Computed values

crystal & symmetry & system & method & onset of strong absorption (10 per μm) [eV] & reflectance at 589 nm [%] & refractive index at 589 nm & extinction coefficient at 589 nm & refractive index at 193 nm & extinction coefficient at 193 nm \\
\hline
MgZnC & P4/nmm & 3 + 3 superlattice & HSE06 & 2.764 & 26.80 & 3.123 & 0.254 & 2.651 & 2.276 \\